Computed values

r2SCAN predicts that InFe4Sc (#216) has a logarithmic derivative of the magnetic moment with respect to volume of 0.87 and a K of 109 GPa.